Simulation summary

| crystal | space group | case | functional | remark | dislocation binding energy of the defect with charge 0, positive if attractive [eV] |
|---|---|---|---|---|---|
| SiC | F-43m | germanium on the silicon sublattice at the C-core 90° Shockley partial dislocation, Burgers vector 1/6⟨112⟩, line along ⟨110⟩, glide plane (111), core structure: glide set, with the double-period reconstruction, one defect per 12.3 Å of line | HSE06 on r²SCAN geometries | the same calculation in r2SCAN missed its lab check in Si | 0.29 |